Calculated properties

r2SCAN+rVV10 run on bare, unpassivated (110) RuAl, surface Ru atom (bonded to 6 Al and 4 Ru, and to N of the adsorbate; 0.1 Å above the adsorbate-free surface's top heavy atom) beside reacted Sn(NMe2)4 (split into C6H18N3Sn (on Al and Ru) and C2H6N (on Al and Ru)), adsorbed at an areal density of 1.00/nm² (remark: other products may be lower) finished: d_min(Ru–Al) = 2.58 angstrom, maximum Ru–Al bond length = 2.70 angstrom, shortest Ru–Ru bond = 2.89 angstrom, longest Ru-Ru bond distance = 3.08 angstrom, Ru–N(ads) bond length = 2.21 angstrom